Simulation summary

r²SCAN gives ordered Hf0.25Zr0.5Ti0.25O2 (space group I-4) (-1% uniaxial strain along [110]) a calculated band gap of 3.8 eV.
PBEsol predicts that InAlO3 (space group R3c) has a calculated band gap of 2.2 eV.
HSE03 gives AlScLa2O6 (space group P4/mmm) a calculated band gap of 4.1 eV.
PBE predicts that ZnPb3Se4 (space group R-3m) (on the lattice of Pb3ZnS4) has a calculated band gap of 0.0 eV.
GW (G0W0@PBEsol) gives full-Heusler AlFe2Nb (remark: doubtful: the step to a band edge, which was taken from another method's bands, may not hold here) a calculated band gap of 0.2 eV.
PBEsol gives SnZn3Pd3Ge (space group Pm) (+2.4% biaxial strain in the (001) plane) a calculated band gap of 0.0 eV.
PBEsol predicts that Y2Sc3N5 (space group C2/m) (+3% biaxial strain in the (100) plane) has a calculated band gap of 0.0 eV.
HSE06@PBE gives ordered ZnS0.5Se0.5 (space group P3m1) (+4.5% biaxial strain in the (0001) plane, other dimensions held) a calculated band gap of 2.3 eV.
LDA predicts that Al2TlCP (space group P4mm) has a calculated band gap of 0.0 eV.
PBE gives ZrAl2PbSe6 (space group I-42m) (on the lattice of BaAl2ZrSe6) a calculated band gap of 0.0 eV.
r²SCAN predicts that BiCuF4 (space group R-3m) has a calculated band gap of 1.1 eV.
PBE predicts that ordered LiTa0.5Nb0.5O3 (space group R3) (+1.5% shear strain between [1-100] and [11-20]) has a calculated band gap of 3.4 eV.